Calculated properties

KLiSe [P4/nmm] / PET-OMat-S+D3(BJ) (machine-learned potential) / lattice thermal conductivity (κ_xx + κ_yy + κ_zz)/3 at room temperature 4.364 W/m·K / κ_L perpendicular to c at room temperature 5.221 W/m·K / c-axis κ_lat at room temperature 2.651 W/m·K / average κ_L at room temperature (isotopically pure) 4.626 W/m·K
RuAsTe [P2_1/c] / HSE06 / calculated lowest direct bandgap 1.230 eV
Ca4As2ClI [R-3m] / PBEsol+D3(BJ) / formation energy per atom -1.69 eV atom⁻¹
GdGa3O6 [R3] / HSE06 / volume 10.7 Å³/atom
Zr3CuZn2 [P4mm] / HSE06 / calculated VBM–CBM gap 0.00 eV
Al4AsSb3 [P3m1], +3% strain applied along the [0001] axis / PBEsol / volume 28.2 Å³/atom
Rb3KS2 [P-4m2] / r²SCAN (remark: without LO-TO splitting) / highest Γ-point phonon frequency 183 1/cm
CaPdN [P4/mmm] / PBEsol / ρ_ph(300 K) in the ab plane 52.30 μΩ cm / c-axis electron-phonon resistivity at room temperature 2.283 μΩ cm / dimensionless electron–phonon coupling λ_el-ph 0.161 / average distance an electron travels between collisions at room temperature 17.74 nm
SnGe5N8 [F-43m], (001) in-plane biaxial strain of +0.8% / HSE06 / calculated lowest direct bandgap 3.005 eV
TiSe3 [P2_1/m] / HSE06+D3(BJ) / volume 20.1 Å³/atom
BaSrCa2Sn2 [Pmn21] / HSE06 / formation energy per atom -0.75 eV atom⁻¹
RbIrS2 [R-3m], on the lattice of CsIrS2 / r²SCAN / calculated lowest direct bandgap 1.579 eV